First-principles data

SnMnAgSe4 [Imma] by MVS → near-Fermi-level density of states (DOS, window half-width ≈ 0.4 eV) 0.290 states/eV per atom, degree of spin polarisation around EF 58.51 %, maximum spin magnetic moment on a single atom 3.927 μ_B